gas-phase reaction e + CH<sub>3</sub>CCl<sub>3</sub> → CCl<sub>3</sub>CH<sub>2</sub>⁺ + H + 2e with rearrangement of the fragment ion, parent molecule: 1,1,1-trichloroethane | ωB97M-V//ωB97X-D3(BJ) | thermochemical threshold energy at 0 K: 11.93 eV
the gas-phase dissociative ionization e⁻ + MgCl(OH) → MgCl + OH⁺ + 2 e⁻ | PBE0-D3(BJ)//ωB97X-D3(BJ) (remark: not checked against measurements) | thermochemical threshold energy at 0 K: 17.33 eV
the gas-phase ion-pair formation e⁻ + AsCl2 → AsCl⁺ + Cl⁻ + e⁻ | ωB97M-V//ωB97X-D3(BJ) (remark: not checked against measurements) | thermochemical threshold energy at 0 K: 8.46 eV
gas-phase dissociative ionization e⁻ + GaCl(NMe3) → Ga(NMe3)⁺ + Cl + 2 e⁻ | ωB97M-V//ωB97X-D3(BJ) (remark: not checked against measurements) | thermochemical threshold energy at 0 K: 9.54 eV
gas-phase ion-pair dissociation e⁻ + CHF<sub>2</sub>OCH<sub>3</sub> → CH<sub>3</sub>OCF<sub>2</sub>⁺ + H⁻ + e⁻, parent molecule: difluoromethyl methyl ether | ωB97M-V//ωB97X-D3(BJ) (remark: not checked against measurements) | thermochemical threshold energy at 0 K: 10.75 eV
gas-phase ion-pair formation e⁻ + SiMe2(NC4H8) → SiMe2⁻ + NC4H8⁺ (rearranged) + e⁻, ligand: pyrrolidino | r2SCAN-D4//ωB97X-D3(BJ) (remark: not checked against measurements) | thermochemical threshold energy at 0 K: 7.67 eV
reaction MnO(OH)<sub>2</sub>(g) + e⁻ → MnO(OH)⁺(g) + OH(g) + 2e⁻ | CCSD(T)//ωB97X-D3(BJ) (remark: not checked against measurements; some of this molecule's thresholds have a large triples correction; spin-contaminated) | thermochemical threshold energy at 0 K: 12.77 eV
gas-phase dissociative electron attachment e⁻ + Et2S2 → CH3CHSSCH2CH3 + H⁻, parent molecule: diethyl disulfide | r2SCAN-D4//ωB97X-D3(BJ) (remark: not checked against measurements) | thermochemical threshold energy at 0 K: 3.05 eV
the gas-phase dissociative ionization e⁻ + MoCpH(CO) → MoH(CO)⁺ + Cp + 2 e⁻ | r2SCAN-D4//ωB97X-D3(BJ) (remark: not checked against measurements) | thermochemical threshold energy at 0 K: 11.02 eV
SiH<sub>3</sub>⁺ + P(SiH<sub>3</sub>) + 2e⁻ fragmentation channel of gas-phase P(SiH<sub>3</sub>)<sub>2</sub> under electron impact | CCSD(T)//ωB97X-D3(BJ) (remark: not checked against measurements) | thermochemical threshold energy at 0 K: 10.94 eV
gas-phase ion-pair formation e⁻ + MoCl2(NCMe) → MoCl2⁻ + MeCN⁺ + e⁻, NCMe: acetonitrile | PBE0-D3(BJ)//ωB97X-D3(BJ) (remark: not checked against measurements) | thermochemical threshold energy at 0 K: 11.20 eV
gas-phase dissociative electron attachment e⁻ + GaMe3(NHMe2) → GaMe2(NHMe2)⁻ (as loosely held pieces) + CH3 | r2SCAN-D4//ωB97X-D3(BJ) (remark: not checked against measurements) | thermochemical threshold energy at 0 K: 2.64 eV
the gas-phase dissociative ionization e⁻ + GeFCl2 → GeFCl + Cl⁺ + 2 e⁻ | ωB97M-V//ωB97X-D3(BJ) (remark: not checked against measurements) | thermochemical threshold energy at 0 K: 14.73 eV
gas-phase ion-pair formation e⁻ + In(NHMe) → In⁺ + NHMe⁻ + e⁻ | B2GP-PLYP-D3(BJ)//ωB97X-D3(BJ) (remark: not checked against measurements) | thermochemical threshold energy at 0 K: 8.12 eV
gas-phase dissociative ionization e⁻ + hmds → (CH3)2SiNSi(CH3)3⁺ + CH3 + 2 e⁻, parent molecule: bis(trimethylsilyl)aminyl radical | r2SCAN-D4//ωB97X-D3(BJ) (remark: not checked against measurements) | thermochemical threshold energy at 0 K: 9.09 eV
dissociative electron capture by PO yielding P⁻ + O in the gas phase | PBE0-D3(BJ)//ωB97X-D3(BJ) (remark: not checked against measurements) | thermochemical threshold energy at 0 K: 5.18 eV